RhF3 (space group R-3c)
functional: r²SCAN, with faces that PET-OMat relaxed and DFT didn't
formation energy of a 5 nm nanoparticle (slabs relaxed with an MLIP only): -1.728 eV per atom

HfTi (space group P-6m2)
functional: r²SCAN+rVV10
formation energy per atom: 0.06 eV per atom